Simulation summary

## low-density amorphous InGaZnO$_4$ (5.53 g/cm³), O atom (neighbours Ga at 1.82 Å (which has 4 O), Zn at 1.87 Å (4 O), Zn at 1.98 Å (4 O); 2.62 Å from the defect) at interstitial H (charge 0; as H on metal; nearest metals Zn at 1.8 Å, Zn at 1.8 Å, Zn at 3.4 Å, Zn at 3.4 Å and Ga at 3.5 Å)
HSE06 on r2SCAN geometries results
remark: a learned potential made the glass; this form is never the stable one in HSE06
net s spin on the atom (in its PAW sphere): 0.003 electrons
net p spin on the atom (in its PAW sphere): 0.065 electrons

## interstitial O in amorphous In-Ga-Zn oxide (In:Ga:Zn = 3:2:1), at a site where it rests at charge 0 as a peroxide ion, with O bonded to In at 2.15 Å, Zn at 2.17 Å, In at 2.55 Å, and O bonded to Ga at 1.88 Å, Zn at 2.19 Å
hybrid DFT (HSE06) results
remark: a learned potential made the glass; not checked against measurements, and a related check on crystals missed; a single hole may be bound too weakly; one site in one model
effective correlation energy U: -0.72 eV

## amorphous indium-gallium oxide (1:2 In:Ga), O atom (bonded to 1 In and 3 Ga; 3.58 Å from the defect) at an O vacancy (charge 0; the missing O was bonded to 1 In and 2 Ga; nearest metals Ga at 1.6 Å, Ga at 1.7 Å, In at 2.2 Å, In at 3.3 Å and Ga at 3.5 Å)
DFT (r2SCAN) results
remark: not checked against measurements; a learned potential made the glass; with the core hole its sign may differ
initial-state O 1s binding-energy shift (relative to its element's mean in the defect-free film): -0.18 eV
initial-state O 1s binding-energy shift (relative to the same atom without the defect): -0.04 eV

## a-SiCN:H (39 at.% H, Si$_{36}$N$_{22}$C$_{28}$H$_{54}$), reaction Si-H + H2 → Si-H + H2 of one molecule with one Si-H bond, at one 1.5 Å bond picked as typical, with the attacked Si bonded to 1 H, 1 N and 2 C, and the leaving H to 1 Si
r2SCAN+rVV10 results
remark: the glass is a bond-switching model; other bonds change too
zero-point correction to the transition-state energy (relative to the free gas and the empty glass): 0.08 eV

## unsupported 8-cation-layer (101) slab cleaved from ferroelectric o-Hf$_{0.5}$Zr$_{0.5}$O$_2$ (Pca21), polar axis c, Hf and Zr in alternate planes, with 1 H2O taken up on each face and 1 × (H⁺ taken off on the positive face and H⁺ added on the negative face) per 37 Å² cell
HSE06 on r2SCAN+rVV10 geometries results
remark: not checked against measurements; sensitive to the arrangement of H; the k-mesh can miss a band edge
electron affinity (from the bulk band edge, polarization's positive face): 1.37 eV
electron affinity (from the bulk band edge, polarization's negative face): 1.63 eV

## Ni$_5$Sb$_2$ (C2/m), r2SCAN structure, axes b < c < a
LAK results
mean Fermi velocity: 3.82 ×10⁵ m/s

## L21 InTiNi$_2$, r2SCAN structure
hybrid DFT (HSE06) results
remark: the lattice has imaginary phonons at 295 K in one or more functionals
ballistic conductance per area (across the (001) plane): 0.615 ×10¹⁵ S/m²
ballistic conductance per area (across the (110) plane): 0.676 ×10¹⁵ S/m²
ballistic conductance per area (across the (111) plane): 0.715 ×10¹⁵ S/m²

## initially bare Ru(0001), after adsorbing 7.9 O per nm², removal of one surface atom as Ru(g), 0.76 nm² cell
r2SCAN+rVV10 results
remark: not checked against measurements; an upper bound
removal energy (at the easiest site found, with any ligands taken from the surface): 8.05 eV

## a free-standing (001) film of 3 cation layers cut from polar orthorhombic (Pca21) HfO2, polar axis c, with 2 H2O taken up on each face and 1 × (H⁺ taken off on the positive face and H⁺ added on the negative face) per 26 Å² cell
r2SCAN+rVV10 results
remark: the same calculation in HSE06 missed its lab check; sensitive to the arrangement of H; the k-mesh can miss a band edge
ionisation energy (from the bulk band edge, polarization's positive face): 6.14 eV
ionisation energy (from the bulk band edge, polarization's negative face): 5.65 eV

## aqueous cleavage of the Si-Cl bond of Si(OSiH3)2(OH)-Cl (a cluster model of SiO2 with leftover Cl) by HF, 3 further explicit waters, etchant at 1 mol/L, associative path
LC-ωPBE-D3(BJ)/SMD//B3LYP-D4 results
remark: this method missed its lab check
Gibbs energy of the reactant complex relative to the separated reactants (25 °C): 21.7 kJ/mol
Gibbs energy of the first transition state relative to the separated reactants (Si-F forms and 2 H transfers, 25 °C): 48.4 kJ/mol
Gibbs energy of the intermediate relative to the separated reactants (adduct, 25 °C): 32.6 kJ/mol
Gibbs energy of the product complex relative to the separated reactants (25 °C): -15.8 kJ/mol

## gaseous SOBr2⁺, doublet, cation of: thionyl bromide
ωB97X-D3(BJ) results
zero-point energy: 0.176 eV

## amorphous In-Zn oxide (In:Zn = 1:2), Zn atom (bonded to 4 O; 3.60 Å from the defect) (the higher in coupling of 2 such) at an O vacancy holding one H (charge -1; as H on metal; the missing O was bonded to 1 In and 3 Zn; nearest metals In at 1.9 Å, Zn at 1.9 Å, Zn at 2.3 Å, Zn at 2.4 Å and Zn at 3.6 Å)
LAK on r2SCAN geometries results
remark: such values missed their lab check; a learned potential made the glass; it may ionize in a larger cell; metals trap two of the electrons, and in HSE06 such forms are almost never as stable as charge +1
quadrupole coupling C_Q of ⁶⁷Zn: 29.6 MHz